First-principles data

formula; case; functional; remark; result
amorphous In-Ga-Zn-O (In:Ga:Zn = 2:1:1); "Zn atom (bonded to 4 O; to 5 O without the defect; 2.01 Å from the defect) at an O vacancy holding two H (charge +2; as one H on metal and a hydroxyl; the missing O was bonded to 1 In, 1 Ga and 2 Zn; nearest metals In at 1.8 Å, Zn at 2.0 Å, Zn at 2.2 Å, Ga at 2.4 Å and Zn at 3.6 Å)"; HSE06 on r2SCAN geometries; "such values missed their lab check; a learned potential made the glass"; quadrupole coupling C_Q of ⁶⁷Zn -17.6 MHz
amorphous InGaZnO4 (cooled at 3 K/ps); "Zn atom (neighbours O at 1.95, 1.99, 2.03 and 2.04 Å; nearest metal Zn at 2.95 Å; 2.43 Å from the defect) at interstitial H (charge +1; as a hydroxyl; nearest metals Ga at 2.3 Å, Zn at 2.4 Å, Zn at 2.5 Å, Ga at 2.6 Å and Zn at 3.2 Å)"; r2SCAN; "such values missed their lab check; a learned potential made the glass; the sign means little, as η is near 1"; "quadrupole coupling C_Q of ⁶⁷Zn -16.9 MHz; field-gradient asymmetry η 0.89"
amorphous ternary oxide containing indium and zinc in a mole ratio of 1 to 3; "Zn atom (bonded to 4 O; 3.91 Å from the defect) at an O vacancy holding one H (charge -1; as H on metal; the missing O was bonded to 1 In and 3 Zn; nearest metals Zn at 2.0 Å, Zn at 2.1 Å, Zn at 2.4 Å, In at 2.5 Å and Zn at 3.1 Å)"; r2SCAN; "such values missed their lab check; a learned potential made the glass; it may ionize in a larger cell; metals trap two of the electrons, and in HSE06 such forms are almost never as stable as charge +1; includes a lasting rearrangement of the glass"; "quadrupole coupling C_Q of ⁶⁷Zn -15.5 MHz; field-gradient asymmetry η 0.88"
amorphous In-Ga-Zn-O (In:Ga:Zn = 1:1:2); "Zn atom (bonded to 4 O; 2.88 Å from the defect) at interstitial H (charge -1; as a hydroxyl; nearest metals Zn at 2.5 Å, In at 2.6 Å, Zn at 2.6 Å, Zn at 2.9 Å and Zn at 3.0 Å)"; LAK on r2SCAN geometries; "such values missed their lab check; a learned potential made the glass; it may ionize in a larger cell; metals trap two of the electrons, and in HSE06 such forms are almost never as stable as charge +1; includes a lasting rearrangement of the glass"; quadrupole coupling C_Q of ⁶⁷Zn -16.0 MHz
amorphous In-Ga-Zn-O (In:Ga:Zn = 1:2:1); "Zn atom (bonded to 4 O; 3.61 Å from the defect) at interstitial H (charge -1; as H on metal; nearest metals Ga at 1.6 Å, Zn at 2.1 Å, Ga at 2.7 Å, Ga at 3.1 Å and Ga at 3.2 Å)"; r2SCAN; "such values missed their lab check; a learned potential made the glass; usually not the lowest form at this charge; includes a lasting rearrangement of the glass"; "quadrupole coupling C_Q of ⁶⁷Zn 35.6 MHz; field-gradient asymmetry η 0.34"
amorphous In-Ga-Zn oxide (In:Ga:Zn = 2:1:2); "Zn atom (bonded to 4 O; 3.40 Å from the defect) at an O vacancy (charge 0; the missing O was bonded to 1 In and 2 Ga; nearest metals Ga at 1.2 Å, In at 1.9 Å, Ga at 2.1 Å, Ga at 3.3 Å and Zn at 3.4 Å)"; LAK on r2SCAN geometries; "such values missed their lab check; a learned potential made the glass; it may ionize in a larger cell"; quadrupole coupling C_Q of ⁶⁷Zn -23.4 MHz
amorphous ternary oxide containing indium and zinc in a mole ratio of 1 to 1; "Zn atom (bonded to 4 O; 3.08 Å from the defect) at an O vacancy holding two H (charge +2; as one H on metal and a hydroxyl; the missing O was bonded to 2 In and 1 Zn; nearest metals Zn at 1.9 Å, In at 2.0 Å, In at 2.3 Å, In at 3.2 Å and In at 3.4 Å)"; HSE06 on r2SCAN geometries; "such values missed their lab check; a learned potential made the glass"; quadrupole coupling C_Q of ⁶⁷Zn -22.5 MHz
amorphous In-Ga-Zn-O (In:Ga:Zn = 5:1:6); "Zn atom (bonded to 6 O; to 5 O without the defect; 4.00 Å from the defect) at an O vacancy (charge +2; the missing O was bonded to 2 In and 2 Zn; nearest metals Zn at 1.9 Å, In at 2.2 Å, In at 2.3 Å, Zn at 2.6 Å and Ga at 3.2 Å)"; r2SCAN; "such values missed their lab check; a learned potential made the glass"; "quadrupole coupling C_Q of ⁶⁷Zn -22.4 MHz; field-gradient asymmetry η 0.46"
amorphous In-Ga-Zn-O (In:Ga:Zn = 4:2:3); "Zn atom (bonded to 4 O; 2.61 Å from the defect) at an O vacancy holding two H (charge 0; as two H on metals; the missing O was bonded to 2 In and 2 Ga; nearest metals Ga at 1.7 Å, Ga at 2.2 Å, In at 2.4 Å, In at 2.4 Å and Zn at 3.6 Å)"; LAK on r2SCAN geometries; "such values missed their lab check; a learned potential made the glass"; quadrupole coupling C_Q of ⁶⁷Zn -21.8 MHz
amorphous In-Ga-Zn-O (In:Ga:Zn = 2:1:3); Zn atom (bonded to 4 O at 1.91 to 2.02 Å), defect-free, quenched sample 2; r2SCAN; "such values missed their lab check; a learned potential made the glass; the sign means little, as η is near 1"; "quadrupole coupling C_Q of ⁶⁷Zn -12.7 MHz; field-gradient asymmetry η 1"
amorphous In-Ga-Zn-O (In:Ga:Zn = 1:1:4); "Zn atom (bonded to 4 O; 3.49 Å from the defect) at an O vacancy holding one H (charge -1; as H on metal; the missing O was bonded to 1 In and 3 Zn; nearest metals Ga at 1.5 Å, In at 1.8 Å, Zn at 2.5 Å, Zn at 2.6 Å and Zn at 3.3 Å)"; LAK on r2SCAN geometries; "such values missed their lab check; a learned potential made the glass; metals trap two of the electrons, and in HSE06 such forms are almost never as stable as charge +1"; quadrupole coupling C_Q of ⁶⁷Zn 14.1 MHz
amorphous In-Ga-Zn-O (In:Ga:Zn = 1:3:6); Zn atom (bonded to 4 O at 1.91 to 2.13 Å), defect-free, quenched sample 1; LAK on r2SCAN geometries; "such values missed their lab check; a learned potential made the glass"; quadrupole coupling C_Q of ⁶⁷Zn 30.3 MHz